DFT results

Q: What does a hydrogen-like model (on r2SCAN's band mass) give for an interstitial hydrogen atom (Hᵢ) in verbeekite (palladium diselenide) (remark: a hydrogen-like estimate)?
A: The donor level below the CBM (HSE06) is 0.01 eV and the HSE06 depth of the defect's deepest level from the nearer band edge is 0.01 eV.

Q: What does the study of a defect in HSE06 (with r2SCAN's lattice and size correction) give for a tantalum-on-lutetium antisite defect (Ta_Lu) in Lu₃TaO₇ (space group C222₁)?
A: The donor level below the CBM (HSE06) is 1.44 eV, the acceptor transition level of the defect above the valence band maximum (HSE06) is 4.11 eV and the HSE06 depth of the defect's deepest level from the nearer band edge is 1.44 eV.

Task: estimate the the study of a defect in HSE06 (in r2SCAN's lattice) result for Ir on Ga's site in wurtzite GaN (space group P63mc).
Answer: donor level below the CBM (HSE06) 1.18 eV, acceptor transition level of the defect above the valence band maximum (HSE06) 2.98 eV and HSE06 depth of the defect's deepest level from the nearer band edge 1.25 eV

Q: What does the study of a defect in HSE06 (with r2SCAN's lattice and size correction) give for ruthenium substituting for scandium (Ru_Sc) in BiSc₃S₆ (space group P2₁/m)?
A: The donor level below the CBM (HSE06) is 1.83 eV, the acceptor transition level of the defect above the valence band maximum (HSE06) is 1.15 eV and the HSE06 depth of the defect's deepest level from the nearer band edge is 1.15 eV.

Q: What does the study of a defect in HSE06 (with r2SCAN's lattice and size correction) give for an interstitial nickel atom (Niᵢ) in Ga₂SiSe (space group I4̄2d)?
A: The donor level below the CBM (HSE06) is 0.82 eV and the HSE06 depth of the defect's deepest level from the nearer band edge is 0.82 eV.

Q: What does the study of a defect in HSE06 (on r2SCAN's structures) give for fluorine substituting for oxygen (F_O) in ordered Hf₀.₂₅Zr₀.₇₅O₂ (space group P1)?
A: The donor level below the CBM (HSE06) is 0.34 eV, the acceptor transition level of the defect above the valence band maximum (HSE06) is 5.20 eV and the HSE06 depth of the defect's deepest level from the nearer band edge is 0.34 eV.

Task: estimate the the study of a defect in HSE06 (with r2SCAN+rVV10's lattice and size correction) result for titanium substituting for indium (Ti_In) in InGaAsP (space group R3m).
Answer: donor level below the CBM (HSE06) 0.31 eV and HSE06 depth of the defect's deepest level from the nearer band edge 0.31 eV

Task: estimate the a hydrogen-like model (on r2SCAN's band mass) result for an interstitial hydrogen atom (Hᵢ) in ordered In₀.₅Al₀.₅N (space group Pna2₁) (remark: a hydrogen-like estimate).
Answer: donor level below the CBM (HSE06) 0.03 eV and HSE06 depth of the defect's deepest level from the nearer band edge 0.03 eV

Q: What does a hydrogen-like model (on r2SCAN+rVV10's band mass) give for tellurium substituting for arsenic (Te_As) in ordered AlSb₀.₂₅As₀.₇₅ (space group P4̄3m) (remark: a hydrogen-like estimate)?
A: The donor level below the CBM (HSE06) is 0.03 eV and the HSE06 depth of the defect's deepest level from the nearer band edge is 0.03 eV.

Q: What does the study of a defect in HSE06 (with r2SCAN's lattice and size correction) give for rhodium substituting for gallium (Rh_Ga) in ordered Ga₀.₇₅Al₀.₂₅N (space group Pm)?
A: The donor level below the CBM (HSE06) is 2.20 eV, the acceptor transition level of the defect above the valence band maximum (HSE06) is 2.23 eV and the HSE06 depth of the defect's deepest level from the nearer band edge is 1.53 eV.

Q: What does the study of a defect in HSE06 (with r2SCAN+rVV10's lattice and size correction) give for In on Mg's site in NiAs-type MgTe (space group P63/mmc)?
A: The donor level below the CBM (HSE06) is 0.48 eV, the acceptor transition level of the defect above the valence band maximum (HSE06) is 1.18 eV and the HSE06 depth of the defect's deepest level from the nearer band edge is 0.48 eV.

Task: estimate the the study of a defect in HSE06 (with r2SCAN's lattice and size correction) result for selenium substituting for arsenic (Se_As) in monazite-type neodymium arsenate (remark: 4f levels left out).
Answer: donor level below the CBM (HSE06) 2.75 eV, acceptor transition level of the defect above the valence band maximum (HSE06) 3.55 eV and HSE06 depth of the defect's deepest level from the nearer band edge 2.75 eV